Simulation summary

Cu<sub>5</sub>Sc<sub>6</sub>Mg(010) (space group No. 65) (13.8 Å thin film) was studied in BEEF-vdW (remark: doubtful: it includes the strain energy of another functional's geometry), where its surface energy equals 1.25 J/m².
U3ReO12 (space group Im-3m) was studied in MACE-MPA-0 (machine-learned potential) (remark: doubtful: the cell and its end members may not have kept one structure), where its energy of mixing from UO3 and ReO3 in the Pm-3m structure equals 41.19 meV/atom.
Cu<sub>3</sub>NiCo<sub>2</sub> (space group No. 156) was studied in TM, where its density of states within about 0.4 eV of the Fermi level equals 0.785 states/eV per atom, its spin polarisation near the Fermi level equals -42.40 % and its largest spin moment on one atom equals 1.736 μB.
A neutral Se-on-P antisite in Sc4PSe2S (space group P2/m) (32-atom cell) was studied in HSE06, where its density of states within about 0.4 eV of the Fermi level equals 0.375 states/eV per atom.
V<sub>S</sub><sup>×</sup> (site 2 of 4) in Pt<sub>3</sub>TiS<sub>8</sub> (space group No. 164) (48-atom host supercell, chemical potentials taken from the elemental phases) was studied in r2SCAN+D3(BJ), where its formation energy equals 2.20 eV.
Sn<sub>S</sub> (4-fold site) in AlAgS<sub>2</sub> (space group No. 156) (1 of 18 replaced) was studied in r2SCAN, where its lattice constant a equals 3.541 Å, its lattice constant c equals 6.983 Å, its mean distance from the doped site to its 4 nearest neighbours equals 2.722 Å and its change in volume per atom equals 3.318 %.
Within HSE06, Zr<sub>3</sub>Ca<sub>2</sub>O<sub>8</sub> (space group No. 12) is found to have a theoretical smallest direct gap of 5.548 eV.
MnTiS<sub>4</sub> (space group No. 10) was studied in rVV10 (remark: doubtful: it relaxed to a cell whose proportions differ from the given one's by over 8%), where its density of states within about 0.4 eV of the Fermi level equals 0.300 states/eV per atom, its spin polarisation near the Fermi level equals -20.79 % and its largest spin moment on one atom equals 2.720 μB.